Q: What does r²SCAN give for ThVB4 in Cmmm?
A: The enthalpy of formation is -0.7 eV atom⁻¹.

Q: What does r²SCAN give for CsMn(SeO4)2 in C2/m?
A: The enthalpy of formation is -1.2 eV atom⁻¹.

Q: What does r²SCAN give for CuPd$_{15}$Fe$_4$ in P4/mmm?
A: The enthalpy of formation is -0.1 eV atom⁻¹.

Q: What does r²SCAN give for La2CuScS5 in Cmc21?
A: The enthalpy of formation is -2.1 eV atom⁻¹.

Q: What does r2SCAN+rVV10 give for CsAl3S5 in P21/c?
A: The enthalpy of formation is -1.4 eV atom⁻¹.

Task: estimate the r²SCAN result for PtFe$_8$Ti$_3$ in P3m1.
Answer: enthalpy of formation -0.2 eV atom⁻¹

Task: estimate the r²SCAN result for Cu$_3$RhNi in Cc.
Answer: enthalpy of formation 0.0 eV atom⁻¹

Q: What does r2SCAN+U give for PbCuTe2O7 in Pbcm?
A: The enthalpy of formation is -1.2 eV atom⁻¹.